HSE06 on r²SCAN geometries predicts that an O atom (bonded to 2 In, 1 Ga and 1 Zn at 1.92 to 2.52 Å) in a-InGaZnO₄ (cooling rate 3 K/ps) (defect-free, melt-quenched sample 6) (remark: such values missed their lab check; a learned potential made the glass) has a ¹⁷O QCC (C_Q) of -2.44 MHz. DFT-r2SCAN predicts that a Si dangling bond (backed by two Si and one Ge, a model of the Pb1 centre) near the interface of SiO₂ on Si₀.₇₅Ge₀.₂₅(001) coherently strained to Si (1.0 Å into the Si0.75Ge0.25 from interface 1, total charge 0, reaction: Si-H + HCl → Si-Cl + H2) (remark: one path at one site in one model; only H's modes are counted; not checked against measurements) has a change in forward barrier height due to zero-point energy, for hydrogen of -0.037 eV, a ZPE(TS) − ZPE(initial state), D isotope of -0.026 eV, a zero-point energy correction to the reverse barrier for hydrogen of -0.027 eV, a ΔE_ZPE,rev (D) of -0.019 eV, a ZPE correction to ΔE_rxn with ordinary hydrogen (protium) of -0.010 eV and a reaction ZPE change, products minus reactants, with D of -0.007 eV. PBEsol ΔSCF on r²SCAN geometries predicts that Te(As)–Hᵢ in zinc-blende gallium arsenide (charge 0, atom: Te with 4 Ga at 2.64 to 3.20 Å, part of the defect) (remark: such values missed their lab check, which had only other elements; one k-point can split like atoms by about 0.3 eV) has a Te 3d XPS chemical shift vs. Te on the As site (q = +1) of -0.60 eV. optB88-vdW//rev-vdW-DF2 predicts that atomic H on the (110) facet of CoAl terminated by both Al and Co, precovered with 6.6 CO per square nanometre (0.91 nm² surface supercell) (remark: the same calculation in rev-vdW-DF2 missed its lab check on clean surfaces) has an energy of formation from H₂(g) of -0.33 eV and a change in adsorption energy relative to the clean surface (positive = weaker binding) of 0.35 eV. r²SCAN+rVV10 gives adsorbed In cluster of size n = 5 on Ir(111) (most stable 3D or vertical isomer) a minimum intra-cluster In-In bond length of 3.16 Å, a nearest-neighbour distance to surface Ir of 2.66 Å, a total Bader charge of the cluster of 1.85 e, a cluster net spin magnetic moment from Hirshfeld analysis of 0.0 μ_B and an adhesion energy from a single-point free-cluster reference at the supported geometry (positive if bound) of 10.91 eV. G0W0@r²SCAN + r²SCAN relaxation energies predicts that the point defect Br(O) in normal spinel magnesium aluminate (remark: the carriers may be the host's own; a charge may not be stable; the host's gap may be too narrow; not converged with the cell's size; not checked against measurements) has a trap level Et − Ev (2+/+) of 0.35 eV. r²SCAN+rVV10 gives the reaction H2S(g) → SH* + H* (dissociative adsorption; SH goes to the In atom and H to the As atom) at a threefold atom at the trench's edge and the dimer atom that it bears (bare In and bare As) on adsorbate-free InAs(001)-β2(2×4) (surface cell area 2.96 nm²) (remark: not checked against measurements) an adsorption energy before reaction (negative if bound) of -0.66 eV and an energy of the product relative to the separated reactants of -0.91 eV. ωB97M-V/SMD//B3LYP-D4 predicts that the aqueous cleavage of the Si-N bond of Si(OSiH3)3-NHSiH3 (a cluster model of silicon oxynitride) by H2PO4⁻ (3 further explicit waters, etchant at 1 mol/L, associative path) (remark: this method missed its lab check) has an electronic complexation energy (reactant complex minus separated reactants) of -33.4 kJ/mol, an electronic energy of the first saddle point (Si–O bond formation) measured from the separated reactants of -33.9 kJ/mol, an electronic energy change from the separated reactants to the first intermediate (adduct) of -46.9 kJ/mol, an electronic energy of TS2 (2 H transfers) relative to the separated reactants of -9.2 kJ/mol, a ΔE_elec of INT2 (adduct) vs. separated reactants of -67.0 kJ/mol and a TS3 electronic energy (Si-N bond breaks, vs. free reactants) of -50.6 kJ/mol. PBEsol ΔSCF on r²SCAN+rVV10 geometries predicts that a surface Ti atom (bonded to H and 8 Si, and to Si of the adsorbate; 0.1 Å above the adsorbate-free surface's top heavy atom) beside intact adsorbed SiH3(NiPr2) on bare C54-TiSi2(001) (coverage 0.64 per nm²) (remark: its lab check passed, but had no case like this; the thin slab distorts; the surface is metastable, as it has a lower form; its calibration, in a metal, may not carry over; a bond of the surface opens) has an EB(Ti 2p3/2) (EF = 0, calibrated to one experimental line) of 453.80 eV. rev-vdW-DF2//r²SCAN+rVV10 predicts that the reaction C2H2(g) → C2H2* (addition to dangling bonds; one C atom bonds to each site) at two top atoms that face each other across a trough (bare Si and bare Si) on otherwise H-terminated Si(110) (surface cell area 1.25 nm²) (remark: r2SCAN+rVV10 missed its lab check on barriers) has an energy of the transition state above the separated reactants of -0.11 eV and a backward reaction barrier of 2.86 eV. DFT-PBEsol gives tetragonal (P42/nmc) HfO₂ co-doped with 12.5 at.% Sc and 6.25 at.% W (cation basis) (fully relaxed Hf₂₆Sc₄W₂O₆₄ supercell, one special quasi-random structure) (remark: not checked against measurements; the tetragonal cell is distorted, and is tetragonal only on average) a shortest pseudocubic lattice parameter of 5.042 Å, an intermediate pseudo-cubic cell parameter of 5.068 Å and a longest edge of the pseudocubic cell of 5.156 Å. r²SCAN+rVV10 predicts that polar orthorhombic (Pca21) ZrO2 with Al on 12.5% of the cation sites and compensating vacancies on 3.12% of the O sites, with the dopants filling adjacent cation planes in turn, normal to the polar phase's c axis (stress-free, Zr28Al4O62 cell) (remark: the polar phase is strongly distorted) has a mass density of 5.684 g/cm^3 and an effective polar phonon frequency of 288 1/cm. ωB97M-V/C-PCM//B3LYP-D4 with no outer waters and a literature proton hydration energy gives the aqueous equilibrium [Co(C3H2O4)(H2O)4]⁺ ⇌ [Co(C3H2O4)(OH)(H2O)3] + H⁺ (ligand, in any protonation state: malonate) (remark: the same calculation in ωB97M-V/SMD missed its lab check) an ionisation constant pKa at 25 °C of -1.8. r²SCAN ΔSCF on r²SCAN+rVV10 geometries predicts that a surface Ru atom (bonded to 9 Ru, and to C and Hf of the adsorbate; 0.1 Å above the adsorbate-free surface's top heavy atom) beside intact adsorbed HfCp2Cl2 on uncovered (0001) face of ruthenium (coverage 0.99 × 10¹⁴ cm⁻²) (remark: its lab check passed, but had no case like this; partly dissociated, with a bond stretched by over 18%) has an EB(Ru 3d5/2) (EF = 0, calibrated to one experimental line) of 279.65 eV, a ruthenium 3d5/2 core-electron binding energy shift (ΔCEBE) from the same level in the substrate of -0.34 eV, a Ru 3d5/2 CLS in the initial-state approximation, relative to the substrate peak of -0.33 eV and a Ru 3d5/2 final-state shift vs. the substrate line of -0.01 eV. r²SCAN+rVV10 predicts that an interstitial O atom close to the interface of amorphous HfO₂ with single-layer MoS₂ (0.4 Å into the monolayer MoS2 from interface 1, bonded to 3 Hf at charge +1, bonded to 3 Hf at charge -2, Fermi level at the VBM of monolayer MoS2, against O2 molecules) (remark: one site in one model; includes a wider rearrangement of the stack; the defect moves or rebonds away from this site; not converged with the cell's size; not checked against measurements) has a formation energy of the defect with charge q = 0 of -0.79 eV. LC-ωPBE-D3(BJ)/SMD//B3LYP-D4 predicts that the aqueous cleavage of the Si-Ge bond of SiH2(GeH3)-GeH3 (a cluster model of SiGe) by OH⁻ (4 further explicit waters, etchant at 1 mol/L, an alternative to the lowest path found, direct path with no adduct) (remark: this method missed its lab check; ωB97M-V's barriers for Ge and SiGe are far above those from measured etch rates) has a Gibbs free energy barrier at 25 °C (largest rise from the reactants or any preceding minimum) of 60.7 kJ/mol.